MgIr2 on 4H-SiC(0001) was studied in r2SCAN with HSE06 band edges (remark: this method failed its lab check), where its n-type Schottky barrier height equals 1.62 eV and its p-type Schottky barrier height equals 1.52 eV. monolayer WSe2 on Cu(110) was studied in r2SCAN+rVV10 with HSE06 band edges (remark: this method failed a lab check: a barrier's change between two contacts, against spectra), where its n-type Schottky barrier height equals 0.644 eV and its p-type Schottky barrier height equals 1.105 eV. Within r2SCAN with HSE06 band edges, the NbRh₃/4H-SiC(0001) contact (remark: this method failed its lab check) is found to have an n-type Schottky barrier height of 1.54 eV and a p-type Schottky barrier height of 1.60 eV. Within r2SCAN+rVV10 with HSE06 band edges, P-6m2 MoC(10-11) on R-3m RbNdSe2(0001) (remark: this method failed a lab check: a barrier's change between two metals on one substrate; 4f levels left out) is found to have an n-type Schottky barrier height of 2.42 eV and a p-type Schottky barrier height of 0.09 eV. CuAu(101) on a baddeleyite-structured ZrO₂(111) substrate was studied in r2SCAN+rVV10 with HSE06 band edges, where its n-type Schottky barrier height equals 1.54 eV. P6/mmm LaZn5(10-10) on Immm LiC(011) was studied in r2SCAN+rVV10 with HSE06 band edges (remark: this method failed a lab check: a barrier's change between two metals on one substrate), where its n-type Schottky barrier height equals 1.17 eV and its p-type Schottky barrier height equals 3.47 eV. Rh(001) on an InTaO₄(1̄11) substrate was studied in r2SCAN+rVV10 with HSE06 band edges, where its n-type Schottky barrier height equals 2.24 eV. Within r2SCAN+rVV10 with HSE06 band edges, monolayer PtSe₂ contacted by Ru(101̄1) (remark: this method failed a lab check: a barrier's change between two contacts, against spectra) is found to have an n-type Schottky barrier height of 1.202 eV and a p-type Schottky barrier height of 0.539 eV. Within r2SCAN with HSE06 band edges, the ScPd/diamond(111) contact (remark: this method failed its lab check) is found to have an n-type Schottky barrier height of 4.12 eV and a p-type Schottky barrier height of 1.18 eV. Tl on InAs(001) was studied in r2SCAN with HSE06 band edges (remark: this method failed a lab check: a barrier's change between two contacts on one III–V crystal; this method failed a lab check: a barrier's change between two nitrides or other such compounds on Si or Ge), where its n-type Schottky barrier height equals -0.18 eV and its p-type Schottky barrier height equals 0.43 eV. PtGa2 on Ge(111) was studied in r2SCAN with HSE06 band edges (remark: this method failed its lab check), where its n-type Schottky barrier height equals 0.56 eV and its p-type Schottky barrier height equals 0.10 eV. Fd-3m ZrW2(111) on P-3m1 Ge2Sb2Te5(0001) was studied in r2SCAN+rVV10 with HSE06 band edges (remark: this method failed a lab check: a barrier's change between two metals on one substrate), where its n-type Schottky barrier height equals 0.05 eV and its p-type Schottky barrier height equals 0.28 eV.